Simulation summary

one Mg atom filling a single Al vacancy in the top atomic layer of the Al-terminated (110) facet of Al3Ti
functional: rev-vdW-DF2
height of Mg above the clean surface's top atoms: 0.42 Å
displacement of Mg from the lattice site: 0.42 Å
distance from Mg to the nearest Al: 2.78 Å
distance from Mg to the nearest Ti: 3.08 Å
Bader charge of Mg: 1.20 e
largest displacement of a host atom: 0.09 Å

Si2H6 adsorbed on TiN(111), with a full layer of O in the places of the next N, coverage 1.08 per nm², intact
functional: r²SCAN+rVV10
remark: an idealized termination; at best metastable, as a reacted form is lower in r2SCAN+rVV10
deformation energy of the surface: 0.00 eV
deformation energy of the adsorbate: 0.05 eV
interaction energy of the deformed adsorbate and surface: -0.36 eV
nonlocal dispersion term of the adsorption energy: -0.26 eV

monoclinic P21/c ZrO2 with 6.25% Sn substitution on the cation sublattice and 1.56% uncompensated vacancies on the O sublattice, stress-free, one quasi-random Zr30Sn2O63 cell
functional: DFT (LDA)
remark: not checked against measurements
mean static permittivity (at fixed strain): 20.3
mean optical permittivity: 5.43
lowest principal static permittivity (at fixed strain): 16.6
middle principal static permittivity (at fixed strain): 21.0
highest principal static permittivity (at fixed strain): 23.2

substrate-free HfO2 film 6 cation layers thick, cut parallel to the (100) plane of the monoclinic P21/c crystal, at -3% biaxial strain, bare
functional: one-shot HSE06 on r²SCAN+rVV10 orbitals and geometries
remark: this method missed its lab check; the k-mesh can miss a band edge
ionisation energy (from the bulk band edge, mean of both faces): 8.60 eV